{"compound": "bixbyite In2O3", "space_group": "Ia-3", "system": "C on O's site next to Ti on In's site, charge +1, C1 symmetry", "method": "r²SCAN", "carbon–oxygen bond distance in the defect center [angstrom]": 1.514, "total spin magnetic moment [μB]": 0}
{"compound": "splitting of surface-bound HCOOH into surface-bound CHOH and O on the iridium (211) surface already carrying 1.6 ethylcyclopentadienyl ligands per square nanometer", "system": "surface cell area 1.82 nm²", "method": "harmonic transition-state theory on r²SCAN+rVV10//rev-vdW-DF2", "remark": "the same calculation in rev-vdW-DF2 missed its lab check on clean surfaces' barriers; any barrier to entering the layer is left out", "base-10 logarithm of the reaction probability per incident gas molecule at 300 °C, if not blocked by the layer": 0.0}
{"compound": "elemental silicon (Si)", "system": "S(Si)–Pt(Si) complex, charge 0, spin 1, about C3v symmetry, nucleus: S with 3 Si at 2.32 Å and 1 Pt at 2.42 Å, part of the defect, 2.42 Å from the atom with the most spin", "method": "r²SCAN on HSE06 geometries", "remark": "the ground state is unsure; sensitive to the k-mesh", "³³S nuclear quadrupole coupling constant [MHz]": 16.2, "atomic spin population (Voronoi partitioning) [electrons]": 0.043}
{"compound": "amorphous In-Ga-Zn-O (In:Ga:Zn = 3:2:1)", "system": "O atom (bonded to 2 In and 2 Zn; 3.71 Å from the defect) at an O vacancy holding one H (charge -1; as H on metal; the missing O was bonded to 2 In, 1 Ga and 1 Zn; nearest metals Ga at 1.9 Å, Zn at 2.1 Å, In at 2.2 Å, In at 2.4 Å and In at 3.6 Å)", "method": "HSE06 on r²SCAN geometries", "remark": "such values missed their lab check; a learned potential made the glass; it may ionize in a larger cell; metals trap two of the electrons, and in HSE06 such forms are almost never as stable as charge +1", "NQCC C_Q for ¹⁷O [MHz]": -1.81}
{"compound": "reaction Cu(P(CH3)3)(Cp)* → Cu(P(CH3)3)* + (Cp)* on Al-terminated θ-CuAl2(001) precovered with 2.7 CH3CH(CH2)CH3 per nm²", "system": "surface cell area 1.83 nm²", "method": "harmonic transition-state theory on r²SCAN+rVV10//rev-vdW-DF2", "remark": "the same calculation in rev-vdW-DF2 missed its lab check on clean surfaces' barriers; the saddle has no imaginary mode on a rigid slab; the surface itself rearranges; the layer rearranges into a higher form than its reference, and a lower one may exist; the search may have missed a lower arrangement of the layer; may be too fast, as any rise to the separated fragments isn't counted", "base-10 logarithm of the reaction probability per incident gas molecule at 300 °C, if not blocked by the layer": 0.0}
{"compound": "freestanding (0001)-oriented film of wurtzite ZnO (P63mc, 10 cation layers thick)", "system": "2×2 supercell, 2 OH⁻ adsorbed on the positive surface and as many H⁺ on the negative surface per 36 Å² cell", "method": "r²SCAN+rVV10", "remark": "not checked against measurements", "mean bond length in cation plane 1 from the P+ surface [angstrom]": 2.029, "mean bond length in cation plane 2 from the P+ surface [angstrom]": 1.974, "mean bond length in cation plane 3 from the P+ surface [angstrom]": 1.971, "mean bond length in cation plane 4 from the P+ surface [angstrom]": 1.970, "mean bond length in cation plane 5 from the P+ surface [angstrom]": 1.971, "mean bond length in cation plane 6 from the P+ surface [angstrom]": 1.970}
{"compound": "gas-phase silylation reaction Ti(CH₃)Cl₃ + SiH₂Cl₂ → Ti(SiHCl₂)Cl₃ + CH₄", "method": "transition-state theory with Eckart tunneling on CCSD(T)//ωB97X-D3(BJ)", "remark": "not checked against measurements; its basis overbinds saddles with such heavy atoms, so the barrier is probably too low", "base-10 logarithm of the limiting high-pressure rate constant k∞ in cm³ molecule⁻¹ s⁻¹ at 100 °C": -30.4, "base-10 logarithm of the limiting high-pressure rate constant k∞ in cm³ molecule⁻¹ s⁻¹ at 200 °C": -27.3, "base-10 logarithm of the limiting high-pressure rate constant k∞ in cm³ molecule⁻¹ s⁻¹ at 300 °C": -25.2, "base-10 logarithm of the limiting high-pressure rate constant k∞ in cm³ molecule⁻¹ s⁻¹ at 400 °C": -23.7}
{"compound": "a-InGaZnO₄ (6.9 OH/nm²)", "system": "band of the Ga-O stretch of OH bonded to Ga (2 modes per cell) at the reacting site after the step O-HfCl3* + H2O → O-HfCl2(OH)* + HCl (earlier: HfCl4 binds at O-H and loses Cl as HCl), cell area 1.2 nm²", "method": "r²SCAN+rVV10", "remark": "one small patch, and a learned potential made the glass; other bonds also changed, which the equation doesn't show; the product may have lower forms", "mean bond distance of the stretching bonds [angstrom]": 1.812, "k∥ (Cartesian, interatomic, along the bond) [eV/Å²]": 17.3}
{"compound": "A-lanthanum(III) oxide", "system": "point defect Sn(La), net spin moment: 1 μB for charge -2, 0 μB for charge -3", "method": "HSE", "remark": "one charge is never the lowest (negative U); the same atoms are lower as another defect", "(2-/3-) CTL above the VBM [eV]": 4.21, "(2-/3-) CTL below the CBM [eV]": 1.03}
{"compound": "amorphous InGaO_x (In/Ga = 1/5)", "system": "O atom (neighbours Ga at 1.85 Å (which has 4 O), Ga at 1.87 Å (4 O), Ga at 2.04 Å (5 O); 2.33 Å from the defect) at interstitial H (charge -1; as H on metal; nearest metals Ga at 1.5 Å, Ga at 2.7 Å, Ga at 2.9 Å, In at 3.2 Å and Ga at 3.3 Å)", "method": "r²SCAN ΔSCF", "remark": "not checked against measurements; a learned potential made the glass; usually not the lowest form at this charge; includes a lasting rearrangement of the glass; without the cell's charged background, about 0.2 eV higher per unit of positive charge", "O 1s core-level shift (CLS) from the mean O binding energy in the pristine film [eV]": -0.22}
{"compound": "(11̄02) face of alpha-phase Al₂O₃, hydroxylated to 4.1 terminally bound and 4.1 bridge-bonded OH per nm²", "system": "C atom (bonded to 3 H and C) of intact adsorbed EtSH, at a coverage of 0.82/nm²", "method": "r²SCAN+rVV10", "remark": "at best metastable, as a reacted form is lower", "d(C–H) [angstrom]": 1.09, "internuclear distance of the carbon-carbon bond [angstrom]": 1.52, "z − z(top heavy atom of the adsorbate-free surface) [angstrom]": 2.3}
{"compound": "Rh(100) with adsorbed CF₄", "method": "r²SCAN+rVV10//rev-vdW-DF2", "remark": "the same calculation in rev-vdW-DF2 missed its lab check", "energy of adsorption (negative = exothermic) [eV]": -0.24, "reaction energy to form it from the gases HF, CH₄ and H₂ [eV]": 2.29}